Simulation summary

DFT (r2SCAN) gives rhombohedral Ag7Hf6F31 in No. 148 an Ag 4d electron count per atom (filled states) of 10, a centre of gravity of the occupied Ag 4d states with respect to the top of the valence band of -0.55 eV, a Hf 5d electron count per atom (filled states) of 1.4, a centre of gravity of the occupied Hf 5d states with respect to the top of the valence band of -5.85 eV, a F 2p electron count per atom (filled states) of 5.6 and a centre of gravity of the occupied F 2p states with respect to the top of the valence band of -4.45 eV.

DFT (r2SCAN) predicts that trigonal BaAgRhF6 in No. 149 has a F 2p electron count per atom (filled states) of 5.7 and a centre of gravity of the occupied F 2p states with respect to the top of the valence band of -4.31 eV.

DFT (r2SCAN) predicts that monoclinic K2GeSi6O15 in No. 9 has a K 3p electron count per atom (filled states) of 6.0, a centre of gravity of the occupied K 3p states with respect to the top of the valence band of -11.22 eV, a Ge 4s electron count per atom (filled states) of 0.6, a centre of gravity of the occupied Ge 4s states with respect to the top of the valence band of -8.03 eV, a Ge 4p electron count per atom (filled states) of 1.0 and a centre of gravity of the occupied Ge 4p states with respect to the top of the valence band of -4.90 eV.

DFT (r2SCAN) gives hexagonal PdGa6Ge2 in No. 189 a Pd 4d electron count per atom (filled states) of 9.2, an occupied Pd 4d band center relative to the Fermi level of -4.25 eV, a Ga 4s electron count per atom (filled states) of 1.2, an occupied Ga 4s band center relative to the Fermi level of -5.55 eV, a Ga 4p electron count per atom (filled states) of 1.8 and an occupied Ga 4p band center relative to the Fermi level of -4.53 eV.

DFT (r2SCAN) gives orthorhombic Ba6Zn2In in No. 71 a Ba 5p electron count per atom (filled states) of 6.0, an occupied Ba 5p band center relative to the Fermi level of -14.49 eV, a Zn 3d electron count per atom (filled states) of 10, an occupied Zn 3d band center relative to the Fermi level of -7.25 eV, an In 5s electron count per atom (filled states) of 1.7 and an occupied In 5s band center relative to the Fermi level of -4.82 eV.

DFT (r2SCAN) predicts that tetragonal Ca5Ge3O in No. 140 has a Ge 4s electron count per atom (filled states) of 1.7, an occupied Ge 4s band center relative to the Fermi level of -7.51 eV, a Ge 4p electron count per atom (filled states) of 3.9, an occupied Ge 4p band center relative to the Fermi level of -1.22 eV, an O 2p electron count per atom (filled states) of 5.4 and an occupied O 2p band center relative to the Fermi level of -3.49 eV.

DFT (r2SCAN) gives TiCu3Ga in Cmcm a Ga 4p electron count per atom (filled states) of 3.0 and an occupied Ga 4p band center relative to the Fermi level of -3.66 eV.

DFT (r2SCAN) gives tetragonal MgZrMn2Ge2 in No. 99 a Zr 4d electron count per atom (filled states) of 3.2, an occupied Zr 4d band center relative to the Fermi level of -2.01 eV, a Mn 3d electron count per atom (filled states) of 5.7, an occupied Mn 3d band center relative to the Fermi level of -2.65 eV, a Ge 4s electron count per atom (filled states) of 1.5 and an occupied Ge 4s band center relative to the Fermi level of -9.13 eV.

DFT (r2SCAN) predicts that triclinic LaTaO3(TeO3) in No. 2 has a La 5d electron count per atom (filled states) of 1.1, a centre of gravity of the occupied La 5d states with respect to the top of the valence band of -3.06 eV, a La 4f electron count per atom (filled states) of 0.2, a centre of gravity of the occupied La 4f states with respect to the top of the valence band of -2.11 eV, a Ta 5d electron count per atom (filled states) of 2.4 and a centre of gravity of the occupied Ta 5d states with respect to the top of the valence band of -3.36 eV.

DFT (r2SCAN) gives Ti2MnCo9 in R3m a Ti 3d electron count per atom (filled states) of 3.0, an occupied Ti 3d band center relative to the Fermi level of -2.54 eV, a Mn 3d electron count per atom (filled states) of 5.7, an occupied Mn 3d band center relative to the Fermi level of -2.27 eV, a Co 3d electron count per atom (filled states) of 7.8 and an occupied Co 3d band center relative to the Fermi level of -2.42 eV.

DFT (r2SCAN) predicts that Li2Cu(AsO4)(CO3) in P21/m has an As 4p electron count per atom (filled states) of 1.2, a centre of gravity of the occupied As 4p states with respect to the top of the valence band of -5.20 eV, an O 2p electron count per atom (filled states) of 4.9 and a centre of gravity of the occupied O 2p states with respect to the top of the valence band of -3.12 eV.

DFT (r2SCAN) gives monoclinic MgPdCm2O6 in No. 14 an O 2p electron count per atom (filled states) of 4.9 and a centre of gravity of the occupied O 2p states with respect to the top of the valence band of -2.75 eV.

r2SCAN+rVV10 gives triclinic C18H12CrF6 in No. 2 a Cr 3d electron count per atom (filled states) of 4.9, a centre of gravity of the occupied Cr 3d states with respect to the top of the valence band of -1.16 eV, a C 2p electron count per atom (filled states) of 2.3, a centre of gravity of the occupied C 2p states with respect to the top of the valence band of -6.60 eV, a H 1s electron count per atom (filled states) of 0.6 and a centre of gravity of the occupied H 1s states with respect to the top of the valence band of -7.45 eV.

DFT (r2SCAN) predicts that orthorhombic La2RhN3 in No. 71 has a N 2p electron count per atom (filled states) of 3.9 and an occupied N 2p band center relative to the Fermi level of -2.35 eV.

r2SCAN+rVV10 gives monoclinic PdV2Te6 in No. 12 a Te 5p electron count per atom (filled states) of 4.2 and an occupied Te 5p band center relative to the Fermi level of -3.16 eV.

DFT (r2SCAN) predicts that Sr2Pd4CuGe3 in P-4m2 has a Pd 4d electron count per atom (filled states) of 9.4, an occupied Pd 4d band center relative to the Fermi level of -3.44 eV, a Cu 3d electron count per atom (filled states) of 9.8, an occupied Cu 3d band center relative to the Fermi level of -2.45 eV, a Ge 4s electron count per atom (filled states) of 1.6 and an occupied Ge 4s band center relative to the Fermi level of -8.77 eV.